Computed values

Q: What does scalar-relativistic r2SCAN give for the Cd–Tl pair (neutral atoms, isolated) (lowest electronic state found, positive when Tl carries the partial positive charge)?
A: The μ at 0.4 Å separation is 1.11 D, the μ at 0.45 Å separation is -0.52 D, the μ at 0.5 Å separation is -0.78 D, the μ at 0.6 Å separation is 1.02 D, the μ at 0.7 Å separation is 0.40 D and the μ at 0.8 Å separation is 0.12 D.

Q: What does scalar-relativistic r2SCAN give for the Ni–La pair (neutral atoms, isolated) (lowest electronic state found, positive when La carries the partial positive charge)?
A: The μ at 1.3 Å separation is 5.42 D, the μ at 1.4 Å separation is 5.37 D, the μ at 1.5 Å separation is 5.25 D, the μ at 1.6 Å separation is 5.20 D, the μ at 1.8 Å separation is 5.24 D and the μ at 2 Å separation is 3.20 D.